Calculated properties

r²SCAN+rVV10 gives La3SbSe2 in Immm a bulk resistivity times mean free path along the axis where the product is largest of 19.2 ×10⁻¹⁶ Ω m².
r2SCAN predicts that Hf2AuGa2 in P4/mbm has a bulk resistivity times mean free path along the axis where the product is largest of 61.4 ×10⁻¹⁶ Ω m².